{"formula": "Sr2S", "sg": "P-3m1", "xc": "DFT (PBE)", "formation energy from the elements [eV per atom]": -1.34}